Calculated properties

At the LAK ΔSCF on r²SCAN geometries level, a Ga atom (with a share of the trapped electrons; neighbours O at 1.88, 1.88 and 1.91 Å; nearest metal In at 2.58 Å; 3.11 Å from the defect) at an O vacancy holding one H (charge -1; as H on metal; the missing O was bonded to 3 In; nearest metals In at 1.8 Å, In at 2.3 Å, In at 2.5 Å, Zn at 2.9 Å and Ga at 3.0 Å) in amorphous mixed oxide of indium, gallium and zinc in the atomic proportions 2:3:1 (remark: not checked against measurements; a learned potential made the glass; metals trap two of the electrons, and in HSE06 such forms are almost never as stable as charge +1; without the cell's charged background, about 0.2 eV higher per unit of positive charge) shows a Ga 2p XPS binding energy shift vs. the mean over Ga atoms in the defect-free film of -0.47 eV.
According to r²SCAN ΔSCF, a Ga atom (neighbours O at 1.95, 1.96, 1.98 and 2.12 Å; H at 1.55 Å; nearest metal Ga at 2.82 Å; 1.55 Å from the defect) at interstitial H (charge -1; as H on metal; nearest metals Ga at 1.5 Å, Zn at 2.1 Å, Ga at 2.7 Å, Zn at 2.9 Å and Ga at 3.1 Å) in amorphous Ga-Zn oxide (Ga:Zn = 1:1) (remark: not checked against measurements; a learned potential made the glass; usually not the lowest form at this charge; includes a lasting rearrangement of the glass; without the cell's charged background, about 0.2 eV higher per unit of positive charge) has a Ga 2p XPS binding energy shift vs. the mean over Ga atoms in the defect-free film of -0.23 eV.
According to r²SCAN ΔSCF, a Ga atom (with a share of the trapped electrons; neighbours O at 1.90, 1.90 and 2.00 Å; nearest metal Ga at 2.55 Å; 1.46 Å from the defect) at an O vacancy (charge 0; the missing O was bonded to 1 In and 2 Ga; nearest metals Ga at 1.5 Å, Ga at 1.7 Å, In at 2.3 Å, In at 3.5 Å and In at 3.6 Å) in a-InGaO (In:Ga = 1:1) (remark: not checked against measurements; a learned potential made the glass) has a Ga 2p XPS binding energy shift vs. the mean over Ga atoms in the defect-free film of -0.60 eV.
At the LAK ΔSCF on r²SCAN geometries level, a Ga atom (neighbours O at 1.87, 1.93, 1.97 and 1.99 Å; H at 1.63 Å; nearest metal Ga at 3.02 Å; 1.63 Å from the defect) at interstitial H (charge -1; as H on metal; nearest metals Ga at 1.6 Å, Ga at 1.8 Å, Ga at 2.8 Å, Ga at 2.9 Å and Ga at 3.0 Å) in amorphous Ga2O3 (remark: not checked against measurements; a learned potential made the glass; usually not the lowest form at this charge; without the cell's charged background, about 0.2 eV higher per unit of positive charge) shows a Ga 2p XPS binding energy shift vs. the mean over Ga atoms in the defect-free film of -0.44 eV.